Simulation summary

With HLE17, we obtain for an ultrathin sheet of Tl5InS4 in C2/m, no. 12 (layer number N = 1) an electron affinity χ of 3.93 eV.
With PET-MAD-S 1.6+D3(BJ) (machine-learned potential), we obtain for Ba4SiCl4(001) in C2/m, no. 12 (film thickness 9.7 Å) an E_surf of 0.19 J/m^2.
With r2SCAN meta-GGA, we obtain for a neutral Zr-on-Ni antisite (4-fold site) in Zr4Ni7Ge6 in Im-3m (34-atom cell) an average outward displacement of the defect's nearest neighbors of 0.165 Å and a max. displacement of host atoms of 0.171 Å.
Calculations on the point defect Vac_{Bi}^0 in a sheet of CaBi2S4 (calculated in a cell of 28 atoms) with WC (remark: doubtful) yield an electron affinity χ of 5.29 eV.